DFT results

| Crystal | Space group | System | Functional | Surface energy σ [J/m²] |
|---|---|---|---|---|
| (010)-oriented monoclinic ordered Hg0.25Zn0.75Te surface | Cm | d_slab = 6.5 Å | r2SCAN | 0.3 |